We ran r²SCAN+rVV10 on monoclinic MnSi₂Bi [P2/m, no. 10] and found that its magnetic moment is 0.00 μB per atom.

We ran r²SCAN+D4 on Hf2V [P-3m1] and found that its magnetic moment is 0.76 μB per atom.

When monoclinic Fe₃CoB₃ [C2/m, no. 12] is calculated with r²SCAN, the magnetic moment is 1.09 μB per atom.

When monoclinic RbNaCoMnSe₃ [C2, no. 5] is calculated with r²SCAN, the magnetic moment is 0.00 μB per atom.

When orthorhombic BiRh₃S₆ [Pca2₁, no. 29] is calculated with r²SCAN+rVV10, the magnetic moment is 0.00 μB per atom.

We ran r²SCAN+rVV10 on triclinic Mn₂CrSbS₆ [P1, no. 1] (remark: the magnetic order is undecided) and found that its magnetic moment is 0.93 μB per atom.

We ran r²SCAN on tetragonal Ti₄CrMnAl₂ [P4̄m2, no. 115] and found that its magnetic moment is 0.10 μB per atom.

When orthorhombic MoGaSi [Fdd2, no. 43] is calculated with r²SCAN, the magnetic moment is 0.00 μB per atom.

When Bi2FeMoO7 [Cc] is calculated with r²SCAN+rVV10, the magnetic moment is 0.00 μB per atom.

We ran r²SCAN+rVV10 on triclinic Hf₂Si₃Bi₂ [P1̄, no. 2] and found that its magnetic moment is 0.00 μB per atom.

We ran r²SCAN on orthorhombic Hf₂Ta₂HgSi [F222, no. 22] and found that its magnetic moment is 0.00 μB per atom.

We ran r²SCAN+U on tetragonal Zn₃FeO₄ [P4̄m2, no. 115] and found that its magnetic moment is 0.00 μB per atom.

We ran r²SCAN on GeSi2N4 [P21/m] and found that its magnetic moment is 0.00 μB per atom.

When trigonal MgMnVO₃ [P3m1, no. 156] is calculated with r²SCAN, the magnetic moment is 0.00 μB per atom.

We ran r²SCAN on hexagonal Ce₂Co₁₂P₇ [P6̄, no. 174] and found that its magnetic moment is 0.34 μB per atom.

We ran r²SCAN on trigonal PtAgC [P3, no. 143] and found that its magnetic moment is 0.00 μB per atom.

When TaN [P3m1] is calculated with r²SCAN, the magnetic moment is 0.00 μB per atom.

When hexagonal Nb₂Fe₃Ge [P6₃/mmc, no. 194] is calculated with r²SCAN+rVV10, the magnetic moment is 0.00 μB per atom.

We ran r²SCAN on rhombohedral NiB₈ [R3̄m, no. 166] and found that its magnetic moment is 0.00 μB per atom.

When orthorhombic LaBiFe₄O₉ [Pmc2₁, no. 26] is calculated with r²SCAN+U, the magnetic moment is 0.00 μB per atom.

When orthorhombic Ga₂TiS₅ [Cmcm, no. 63] is calculated with r²SCAN+rVV10, the magnetic moment is 0.00 μB per atom.

We ran r²SCAN on hexagonal Hf₂B [P6̄m2, no. 187] and found that its magnetic moment is 0.00 μB per atom.

When orthorhombic Sc(AsF₆)F₂ [Pnma, no. 62] is calculated with r²SCAN+rVV10, the magnetic moment is 0.00 μB per atom.

We ran r²SCAN on YCu4In [P63mc] and found that its magnetic moment is 0.00 μB per atom.